Calculated properties

compound; system; functional; remark; result
otherwise adsorbate-free Si(001)-(2×1); "reaction GaCl2* → GaCl* + Cl* (decomposition of an adsorbed fragment; the group's Cl moves to a surface Si atom that is three or more bonds from its site, and its Ga atom bonds to a surface Si atom that is two bonds from its site) at the two atoms of one dimer (Si-GaCl2 and Si-Cl), 2.36 nm² cell"; transition-state theory on RPBE//r2SCAN+rVV10; "r2SCAN+rVV10 missed its lab check on barriers; a lower path may exist; a state with two lone dangling bonds may have a lower, spin-polarized form; the reference surface isn't in its lowest form"; "log10 of the rate coefficient in s⁻¹ for the barrier crossing out of an intermediate at 400 °C 12.1; log10 of the rate coefficient in s⁻¹ for the barrier crossing out of an intermediate at 600 °C 12.2; log10 of the rate coefficient in s⁻¹ for the barrier crossing out of an intermediate at 800 °C 12.2; log10 of the rate coefficient in s⁻¹ for the barrier crossing out of an intermediate at 1000 °C 12.3"
clean Si(001)-2×1; reaction Ge2H6(g) → Ge2H5* + H* (dissociative adsorption) at neighbouring atoms of two dimers in one row (bare Ge and bare Ge), 2.36 nm² cell; transition-state theory on rev-vdW-DF2//r2SCAN+rVV10; r2SCAN+rVV10 missed its lab check on barriers; "common logarithm of the rate constant in s⁻¹ for the adsorbed reactant to cross the barrier at 800 °C 10.3; common logarithm of the rate constant in s⁻¹ for the adsorbed reactant to cross the barrier at 1000 °C 10.5"
α-cristobalite SiO2(101) with 4.9 single silanols per nm²; "reaction O-Hf(NEt2)3* → O-HfH(NEt2)2* + EtN=CHMe (β-hydride elimination; following O-H* + Hf(NEt2)4 → O-Hf(NEt2)3* + HNEt2; the grafted Hf is bonded to one O and one OH of the surface), 1.63 nm² cell"; transition-state theory on r2SCAN+rVV10; "not checked against measurements; the products lie above the transition state"; "log10[k(100 °C)/s⁻¹] -10.6; log10[k(200 °C)/s⁻¹] -5.7; log10[k(300 °C)/s⁻¹] -2.5; log10[k(400 °C)/s⁻¹] -0.2"